Q: What does DFT-PBEsol give for BaSrNCl (11-20) (R3m) (3.9 Å thick film)?
A: The surface formation energy is 0.40 J/m².

Q: What does r²SCAN+SOC give for K2NaCdF6 (100) (I4/m) (9.0 Å thick film) (remark: doubtful: it includes the strain energy of another functional's geometry)?
A: The surface formation energy is 0.43 J/m².

Task: estimate the DFT-PBEsol result for NaMg2AlS4 (100) (I-42m) (6.0 Å thick film).
Answer: surface formation energy 0.68 J/m²

Task: estimate the DFT-HSE06 result for IrPTe (001) (P213) (12.0 Å thick film).
Answer: surface formation energy 1.29 J/m²

Task: estimate the DFT-r2SCAN result for the (010) surface of PdNi2Ge2 (Pm) (5.5 Å film).
Answer: surface formation energy 1.47 J/m²

Task: estimate the DFT-HSE06 result for Sc3O (10-10) (R-3c) (4.8 Å thick film) (remark: doubtful: it includes the strain energy of another functional's geometry).
Answer: surface formation energy 1.20 J/m²

Task: estimate the vdW-DF2 result for Ge9C (100) (Imm2) (7.7 Å thick film) (remark: doubtful: it includes the strain energy of another functional's geometry).
Answer: surface formation energy 0.66 J/m²

Q: What does HISS give for MnFe2Ga (010) (Immm) (4.0 Å thick film) (remark: doubtful: it includes the strain energy of another functional's geometry)?
A: The surface formation energy is 1.22 J/m².